Simulation summary

We ran detailed balance with unit sticking on r2SCAN+rVV10//rev-vdW-DF2 on dmbd adsorbed on Ru(0001) (dmbd: 2,3-dimethylbutadiene) (remark: the same calculation in rev-vdW-DF2 missed its lab check on binding energies) and found that its log10 of the desorption rate constant in s⁻¹ (200 °C) is -13.4, its log10 of the desorption rate constant in s⁻¹ (300 °C) is -7.8 and its log10 of the desorption rate constant in s⁻¹ (400 °C) is -3.9.

When CH4 adsorbed on Si-terminated PtSi(011) (axes b < a < c) is calculated with detailed balance with unit sticking on rev-vdW-DF2 (remark: this method missed its lab check on binding energies), the log10 of the desorption rate constant in s⁻¹ (200 °C) is 11.6, the log10 of the desorption rate constant in s⁻¹ (300 °C) is 11.6 and the log10 of the desorption rate constant in s⁻¹ (400 °C) is 11.6.